Q: What does r²SCAN with HSE06 band edges give for a N(Al) center in ordered In₀.₇₅Al₀.₂₅N (space group Cm, no. 8)?
A: The transition level above valence band (+2/+1) is 1.10 eV and the transition level below conduction band (+2/+1) is 0.31 eV.

Task: estimate the r²SCAN result for the (001) surface of ScMn2Ga5 (space group I4/mmm) (ending in 2 Ga over Mn and, on the other side, ending in ScGa over 2 Ga).
Answer: mean surface energy 1.29 J/m² and mean tensile surface stress averaged over directions 1.1 N/m

Q: What does r²SCAN with HSE06 band edges give for a Ni(Cu) center in AgCuGeSe₃ (space group Cc, no. 9) (defect formation energy minimized over growth conditions)?
A: The formation energy with Fermi level at valence band top (charge 0) is 0.62 eV and the formation energy with Fermi level at valence band top (charge -1) is 1.55 eV.

Task: estimate the r²SCAN with HSE06 band edges result for a Hᵢ center in La₃YO₆ (space group Ia3̄, no. 206) (remark: further charges may be stable).
Answer: transition level above valence band (+1/-1) 2.95 eV and transition level below conduction band (+1/-1) 1.57 eV

Q: What does r²SCAN+rVV10 with HSE06 band edges give for a Sb(Ge) center in ordered CdGeAs₁.₅P₀.₅ (space group C2, no. 5) (defect formation energy minimized over growth conditions)?
A: The formation energy with Fermi level in mid gap is 0.77 eV.

Q: What does r²SCAN+rVV10 with HSE06 band edges give for a F(S) center in KTbS₂ (space group R3̄m, no. 166) (defect formation energy minimized over growth conditions)?
A: The formation energy with Fermi level at valence band top (charge +1) is -1.97 eV and the formation energy with Fermi level at valence band top (charge 0) is 1.17 eV.

Task: estimate the r²SCAN result for the (1 1 0) surface plane of Y₄PdGa₁₂ (space group Im3̄m, no. 229) (terminated by a half layer of Ga over 2 Ga and Y₂Ga₂).
Answer: work function 4.19 eV

Task: estimate the HSE06 result for a Hᵢ center in β-Si₃N₄ (space group P6₃/m, no. 176).
Answer: metastable transition level above valence band (+1/0) 3.96 eV, metastable transition level below conduction band (+1/0) 1.82 eV, metastable transition level above valence band (0/-1) 2.70 eV and metastable transition level below conduction band (0/-1) 3.08 eV

Q: What does r²SCAN with HSE06 band edges give for a Li(Hg) center in ordered Mg₀.₂₅Hg₀.₂₅Zn₀.₅S (space group I4̄2m, no. 121) (remark: further charges may be stable)?
A: The emission width at 300 K (electron capture at charge 0) is 0.50 eV.

Q: What does r²SCAN give for the (11-1) surface of BiMoO4F (space group C2/m) (ending in O over Mo, O and 2 O, from the bulk band edges)?
A: The ionization energy is 8.58 eV.

Task: estimate the r²SCAN result for the (1 0 0) surface plane of GdTa₃O₉ (space group C2/m, no. 12) (terminated by 2 Ta over O).
Answer: surface energy 1.70 J/m²

Task: estimate the r²SCAN+rVV10 with HSE06 band edges result for an Alᵢ center in Sr₃Al₂As₄ (space group C2/c, no. 15) (defect formation energy minimized over growth conditions).
Answer: formation energy with Fermi level at valence band top (charge +3) 0.06 eV, formation energy with Fermi level at valence band top (charge +2) 0.85 eV, formation energy with Fermi level at valence band top (charge +1) 1.77 eV, formation energy with Fermi level at valence band top (charge 0) 2.98 eV, formation energy with Fermi level at valence band top (charge -2) 5.76 eV and formation energy with Fermi level at valence band top (charge -3) 7.68 eV